| Crystal | Space group | System | Functional | Ionization energy [eV] |
|---|---|---|---|---|
| Si | C2/m, No. 12 | (0 0 1) surface, H-capped slab of thickness 12.5 Å | r2SCAN+rVV10 | 4.59 |
| O₂Pb | Pnma, No. 62 | (1 0 0) surface, film 12.2 angstroms in thickness | DFT-r2SCAN | 7.16 |
| Cl₃FrTl | Fm3̄m, No. 225 | (1 1 0) surface, film 11.7 angstroms in thickness | r2SCAN+D4 | 6.15 |
| Rb2AgCl7 | C2/m | (100) surface, 10.0 Å film | MGGAC | 6.53 |
| AuCdKS₂ | P2/c, No. 13 | (0 1 0) surface, film 10.7 angstroms in thickness | DFT-PBEsol | 5.02 |
| Ag₃BrI₂ | Imm2, No. 44 | (0 1 0) surface, film 6.7 angstroms in thickness | MVS | 6.29 |
| In5P2As2Sb | Cm | (010) surface, 8.6 Å film | DFT-HSE06 | 5.34 |
| Li2Ba2PSb | P-6m2 | (11-20) surface, 7.0 Å film | DFT-r2SCAN | 2.96 |
| Mg2Cd2S3Se | Cm | (010) surface, 4.1 Å film | PBEsol+D3(BJ) | 6.30 |
| Al₂O₇Rb₂Sb₂ | P3̄m1, No. 164 | (101̄1) surface, film 12.7 angstroms in thickness | PBEsol+D3(BJ) | 4.53 |
| Ag₂CaS₄Sn | I4̄2m, No. 121 | (1 0 0) surface, film 12.2 angstroms in thickness | DFT-PBEsol | 5.61 |
| Br₅PRb₂ | I4mm, No. 107 | (1 0 0) surface, film 11.6 angstroms in thickness | mBEEF | 6.11 |
| Pb₅Se₂Te₃ | I4/mmm, No. 139 | (1 0 0) surface, film 8.9 angstroms in thickness | DFT-r2SCAN | 4.82 |
| KPZn | P6̄m2, No. 187 | (112̄0) surface, film 12.1 angstroms in thickness | r2SCAN+rVV10 | 3.82 |
| vacancy-ordered double perovskite Cl₆HfRb₂ | Fm3̄m, No. 225 | (1 1 1) surface, film 17.5 angstroms in thickness | DFT-HSE06 | 7.86 |
| AlAuS₂ | R3̄m, No. 166 | (101̄0) surface, film 10.2 angstroms in thickness | DFT-HSE06 | 6.00 |
| BeHgMgS₃ | P3m1, No. 156 | (112̄0) surface, film 3.9 angstroms in thickness | DFT-r2SCAN | 6.17 |
| MgO₂Zn | Pmmn, No. 59 | (1 0 0) surface, film 9.0 angstroms in thickness | DFT-PBEsol | 4.89 |
| SScSe | P1̄, No. 2 | (1 0 0) surface, film 7.4 angstroms in thickness | DFT-PBEsol | 4.51 |
| KTlCu2Cl4 | I222 | (010) surface, 11.0 Å film | DFT-PBEsol | 5.81 |
| AlGaNP | P3m1, No. 156 | (112̄0) surface, film 7.0 angstroms in thickness | HSE06+D3(BJ) | 5.85 |
| Al₂As₂GaSb | Imm2, No. 44 | (0 1 0) surface, film 18.5 angstroms in thickness | HSE12s | 5.13 |
| Cd5S3SeTe | Imm2 | (010) surface, 8.5 Å film | HISS | 6.02 |
| HfMgO₃ | R3̄, No. 148 | (101̄1) surface, film 13.1 angstroms in thickness | HSEsol | 7.39 |